Within r2SCAN meta-GGA, a neutral Bi vacancy in monoclinic Bi5 O12 Ru2 [C2/m] is found to have a change in total cell magnetization due to one vacancy of 0.96 μ_B. Within HSE06+D3, monoclinic H2 In1 O4 Tl1 [P2_1/c] is found to have an average volume per atom of 10.4 Å^3/atom.